First-principles data

Formula; Symmetry; Case; Method; Mean surface excess energy per unit area [J/m2]; Mean direction-averaged surface stress (tensile positive) [N/m]
hexagonal Cr2GaC(10-11) slab; P6_3/mmc; top layer Cr, then C and, on the other side, top layer Ga, then Cr and C; r²SCAN; 2.00; 1.7
CuGeAsS; R3m; (10-11) surface, ending in half a plane of S over Cu and, on the other side, ending in half a plane of S over Ge; r²SCAN; 0.81; 1.2
rhombohedral Ti2AlC(01-12) slab; R3m; top layer Al, then Ti and, on the other side, top layer Ti, then C, Ti and Al; r²SCAN; 2.03; 0.3
orthorhombic Ba6Ge5N2(011) slab; Pmmn; top layer Ge, then Ba (out of BaGe) and Ge and, on the other side, top layer Ba, then Ge (out of BaGe) and Ge; r²SCAN; 0.66; 0.5
cubic BaScO3(211) slab; Pm-3m; top layer 2 O, then BaScO and, on the other side, top layer BaScO, then 2 O; r²SCAN; 0.80; -0.3
tetragonal ZrNbO4(101) slab; I4_1md; top layer a half layer of Nb, then O and ZrO2 and, on the other side, top layer a half layer of Nb, then O and NbO2; r²SCAN; 1.29; 0.2
trigonal HgSnSe(10-10) slab; P3m1; top layer Hg, then Sn and, on the other side, top layer Se, then Sn; r²SCAN+rVV10; 0.48; 0.5
tetragonal LaPd2O4(101) slab; I4_1/a; top layer O, then LaO and, on the other side, top layer O, then O and 3 Pd; r²SCAN; 1.35; 0.5